Task: estimate the rev-vdW-DF2 result for 1,3-dimethylimidazol-2-ylidene adsorbed on bare Co(0001) (coverage 1.19 per nm², intact).
Answer: shortest bond from adsorbate C to surface Co 1.95 Å

Task: estimate the rev-vdW-DF2 result for CH3CHCH adsorbed on Al/Co-terminated CoAl(110).
Answer: shortest C–Co bond length between adsorbate and surface 1.95 Å, shortest C–Al bond length between adsorbate and surface 2.19 Å, longest C–H bond in the adsorbed species 1.12 Å and longest C-C bond length in the adsorbate 1.51 Å

Task: estimate the rev-vdW-DF2 result for CN adsorbed on Co/Si-terminated CoSi(100).
Answer: shortest C–Co bond length between adsorbate and surface 1.79 Å, shortest C–Si bond length between adsorbate and surface 2.11 Å, shortest N–Si bond length between adsorbate and surface 1.95 Å and d_C–N of the adsorbed species 1.22 Å

Q: What does vdW-DF2 give for Co2(CO)8 adsorbate on a clean CoSi2(111) substrate ending in a Si/Co/Si trilayer (non-dissociative adsorption, θ = 0.91 nm⁻²) (remark: at best metastable, as a reacted form is lower in r2SCAN+rVV10)?
A: The shortest bond from adsorbate C to surface Co is 1.90 Å.